Computed values

monoclinic antimonyl bromide (SbOBr) (space group C2/m, no. 12)
functional: r²SCAN+rVV10
hole band mass in a direction inclined at 7° to [100]: 0.27 m_0
hole effective mass at 7 degrees from the direction perpendicular to the ab plane: 2.3 m_0
m_h* (∥ b): 3.7 m_0

tetragonal InSnO2F (space group P4mm, no. 99)
functional: r²SCAN+rVV10
hole effective mass in the ab plane: 1.4 m_0
hole effective mass along the c axis: 3.9 m_0

monoclinic BaPb(CO3)2 (space group C2/c, no. 15)
functional: r²SCAN
m_h* (∥ b): 1.9 m_0
hole effective mass along [101]: 2.5 m_0

CaCoN3 (space group C2/m)
functional: r²SCAN
hole effective mass at 2 degrees from the direction perpendicular to the ab plane: 0.49 m_0
hole band mass in a direction inclined at 2° to [100]: 3.2 m_0
m_h* (∥ b): 6.0 m_0

tetragonal SrZnPH (space group P4/nmm, no. 129)
functional: r²SCAN
hole effective mass in the ab plane: 0.60 m_0

K2PbZr3O8 (space group R3m)
functional: r²SCAN
hole effective mass in the ab plane: 6.2 m_0
hole effective mass along the c axis: 0.93 m_0

orthorhombic YCuHfS4 (space group Imma, no. 74)
functional: r²SCAN
hole effective mass along the a axis: 0.28 m_0
hole effective mass along the c axis: 0.83 m_0
m_h* (∥ b): 2.1 m_0

monoclinic CsNaCoCl4 (space group P2_1/m, no. 11)
functional: r²SCAN+U+rVV10
m_h* (∥ b): 11 m_0
hole effective mass along the a axis: 19 m_0

rhombohedral HgHfF6 (space group R-3, no. 148)
functional: r²SCAN
hole effective mass in the ab plane: 2.3 m_0
hole effective mass along the c axis: 2.3 m_0

monoclinic Cs2PuB2O7 (space group C2/c, no. 15)
functional: r²SCAN
m_h* (∥ b): 3.7 m_0
hole effective mass along [101]: 4.5 m_0

monoclinic BaP3 (space group C2/m, no. 12)
functional: r²SCAN
m_h* (∥ b): 0.19 m_0
hole band mass in a direction inclined at 2° to [100]: 0.31 m_0
hole effective mass at 2 degrees from the direction perpendicular to the ab plane: 3.4 m_0

perovskite sodium iron trifluoride
functional: r²SCAN+U
m_h* (∥ b): 42 m_0

rhombohedral CuHfNS (space group R-3m, no. 166)
functional: r²SCAN
hole effective mass in the ab plane: 1.2 m_0
hole effective mass along the c axis: 3.7 m_0

rhombohedral C9H6N12S4Zn4 (space group R3m, no. 160)
functional: r²SCAN+rVV10
hole effective mass in the ab plane: 4.1 m_0
hole effective mass along the c axis: 7.7 m_0

rhombohedral dialuminum tritelluride (Al2Te3) (space group R3, no. 146)
functional: r²SCAN+rVV10
hole effective mass in the ab plane: 1.1 m_0
hole effective mass along the c axis: 6.6 m_0

monoclinic Cs2CrVBr6 (space group C2/m, no. 12)
functional: r²SCAN+U+rVV10
hole band mass in a direction inclined at 2° to [100]: 4.5 m_0
m_h* (∥ b): 14 m_0

triclinic C10H9BrN4OS (space group P-1, no. 2)
functional: r²SCAN+rVV10
hole band mass in a direction inclined at 10° to [100]: 5.5 m_0
m_h* (12° from b*): 31 m_0

monoclinic C7H6Cl2N2O (space group P2_1/c, no. 14)
functional: r²SCAN+rVV10
hole effective mass at 8° from the c axis: 6.0 m_0
m_h* (∥ b): 9.6 m_0
hole effective mass m_h* at 8° from the (100) normal: 21 m_0

Ba2PbNpO6 (space group C2/m)
functional: r²SCAN
m_h* (∥ b): 2.7 m_0
hole effective mass m_h* normal to the (001) plane: 3.0 m_0
hole effective mass along the a axis: 28 m_0

tetragonal CaMgSe2 (space group P4/mmm, no. 123)
functional: r²SCAN
hole effective mass in the ab plane: 0.82 m_0
hole effective mass along the c axis: 0.93 m_0

Cs2Tl2TeSe2 (space group C2/m)
functional: r²SCAN+rVV10
m_h* (∥ b): 0.55 m_0
hole mass m_h at 14 degrees from [101]: 0.89 m_0
hole mass m_h at 13 degrees from [10−1]: 6.4 m_0

Al2VO4(OH)3 (space group C2/m)
functional: r²SCAN
m_h* (∥ b): 2.1 m_0
hole band mass in a direction inclined at 4° to [100]: 2.6 m_0
hole effective mass at 4 degrees from the direction perpendicular to the ab plane: 31 m_0

C10H6CrO5 (space group P-1)
functional: r²SCAN+rVV10
hole effective mass at 7° from the c axis: 42 m_0

monoclinic Ba3In2(AsO4)4 (space group P2_1/c, no. 14)
functional: r²SCAN
m_h* (∥ b): 3.8 m_0
hole band mass in a direction inclined at 5° to [100]: 9.9 m_0
hole effective mass at 5 degrees from the direction perpendicular to the ab plane: 27 m_0

orthorhombic Bi2NpO6 (space group Pnnm, no. 58)
functional: r²SCAN
hole effective mass along the a axis: 37 m_0

monoclinic AlICl6 (space group P2_1, no. 4)
functional: r²SCAN+rVV10
hole effective mass along a*: 3.8 m_0
m_h* (∥ b): 4.4 m_0
hole effective mass along the c axis: 6.7 m_0

orthorhombic LiBiHfS4 (space group Imma, no. 74)
functional: r²SCAN
hole effective mass along the c axis: 0.30 m_0
hole effective mass along the a axis: 0.55 m_0
m_h* (∥ b): 0.80 m_0

trigonal Bi4SiSe7 (space group P-3m1, no. 164)
functional: r²SCAN+rVV10
hole effective mass in the ab plane: 0.92 m_0
hole effective mass along the c axis: 1.4 m_0

rhombohedral BaSn2I6 (space group R-3m, no. 166)
functional: r²SCAN+rVV10
hole effective mass in the ab plane: 1.1 m_0

trigonal Ba3CoPu2O9 (space group P-3m1, no. 164)
functional: r²SCAN+U
hole effective mass in the ab plane: 6.7 m_0

orthorhombic Na4Ag2SbP (space group Amm2, no. 38)
functional: r²SCAN
hole effective mass along the a axis: 0.49 m_0
m_h* (∥ b): 0.55 m_0
hole effective mass along the c axis: 1.5 m_0

monoclinic CuRhS2 (space group P2_1/m, no. 11)
functional: r²SCAN
hole effective mass at 5° from the c axis: 1.1 m_0
m_h* (∥ b): 1.9 m_0
hole effective mass m_h* at 5° from the (100) normal: 2.8 m_0